DFT results

| formula | symmetry | system | functional | remark | result |
|---|---|---|---|---|---|
| TaWMo$_2$N$_4$ | P$\bar{3}$m1 | - | r²SCAN-L | - | D(E) averaged from about 0.2 eV below to about 0.2 eV above E$_F$ 0.345 states/eV per atom |
| HfCuNiAl | F$\bar{4}$3m | - | SevenNet-l3i5 (machine-learned potential) | - | lowest q = 0 optical phonon frequency ν$_{opt}$ (minus sign if imaginary) 94.51 cm-1 |
| BeAg2GeS4 | I-42m | - | PET-OMAD-S (machine-learned potential) | - | B$_0$ 74 GPa |
| Sc8Zr2LiZn | I4/mmm | - | r²SCAN+SOC | - | D(E) averaged from about 0.4 eV below to about 0.4 eV above E$_F$ 1.276 states/eV per atom |
| FeIr$_7$ | Fm$\bar{3}$m | external pressure of 10 GPa | GGA-PBEsol | not the ground state; doubtful | D(E) averaged from about 0.2 eV below to about 0.2 eV above E$_F$ 1.114 states/eV per atom |
| Mg$_2$Zr$_3$O$_8$ | C2/m | - | GGA-PBEsol | doubtful | electron effective mass 1.27 mₑ |
| Ta$_2$WC$_2$Si | I4mm | - | HSE | - | D(E) averaged from about 0.2 eV below to about 0.2 eV above E$_F$ 0.315 states/eV per atom |
| ScNi$_4$Au | F$\bar{4}$3m | +3.6% strain along the [111] axis, no transverse cell relaxation | r²SCAN | - | average nearest-neighbor distance ⟨d$_{NN}$⟩ 2.532 Å; shortest Au–neighbor distance in the first coordination shell 2.805 Å; largest Au–ligand distance in the first coordination shell 3.013 Å |
| TiCr5 | C2/m | -2.4% biaxial strain in the (010) plane | HSE | - | D(E) averaged from about 0.2 eV below to about 0.2 eV above E$_F$ 0.463 states/eV per atom; elastic strain energy 14.77 meV per atom; mean in-plane normal stress in the tension-positive convention -8.461 GPa |
| IrIn$_6$ | P4/mmm | external pressure of 4 GPa | GGA-PBEsol | without LO-TO splitting | highest optical phonon frequency at Γ 177 cm-1 |
| Al2Ti4O11 | P-1 | - | r²SCAN+D3(BJ) | - | B$_0$ 47 GPa |
| SrSiAs$_2$ | I$\bar{4}$2d | - | r²SCAN+D3(BJ) | - | harmonic average of the effective mass of holes over crystal directions 0.300 mₑ |